a shorted capacitor of polar (Pca21) ZrO2 (001) between W(110) electrodes, 8 cation planes thick, bcc W strained to fit the film, abrupt single-domain model, polarization counted from cubic fluorite, with 1/2 O removed and 1/2 F added for each outermost cation at its top interface, polarized toward the top interface by RPBE on r2SCAN+rVV10 geometries (remark: not checked against measurements; includes any change in the interface's reconstruction) => energy change from the stoichiometric interface (relative to O2 and F2 at 0 K, uncorrected) 0.26 eV per O replaced
shorted Hf0.5Zr0.5O2-based FeCAP (Pca21 phase, (001) orientation) with CoSi2(001) electrodes terminated by silicon, 8 cation planes thick, ordered alloy, fluorite-type CoSi2 strained to fit the film, abrupt single-domain model, polarization counted from cubic fluorite, with 1/2 O removed and 1/2 F added for each outermost cation at its top interface, polarized toward the top interface by r2SCAN+rVV10 (remark: not checked against measurements; the electrode is strained by up to 5.1%; includes any change in the interface's reconstruction) => energy change from the stoichiometric interface (relative to O2 and F2 at 0 K, uncorrected) 0.23 eV per O replaced
a shorted capacitor of polar (Pca21) Hf0.5Zr0.5O2 (001) between Ta-ended TaN(111) electrodes, 8 cation planes thick, ordered alloy, rock-salt TaN strained to fit the film, abrupt single-domain model, polarization counted from cubic fluorite, with 1/2 O removed and 1/2 F added for each outermost cation at its top interface, polarized toward the top interface by r2SCAN+rVV10 (remark: not checked against measurements; an electrode reconstructed; an electrode reconstructed in the reference capacitor; includes any change in the interface's reconstruction) => energy change from the stoichiometric interface (relative to O2 and F2 at 0 K, uncorrected) 0.16 eV per O replaced
shorted FeCAP made of (001)-oriented Pca21 HfO2 and Mo(110) electrodes, 8 cation planes thick, bcc Mo strained to fit the film, abrupt single-domain model, polarization counted from cubic fluorite, with 1/2 O removed and 1/2 N added for each outermost cation at its top interface, polarized away from the top interface by PBEsol on r2SCAN+rVV10 geometries (remark: not checked against measurements; includes any change in the interface's reconstruction) => energy change from the stoichiometric interface (relative to O2 and N2 at 0 K, uncorrected) 1.94 eV per O replaced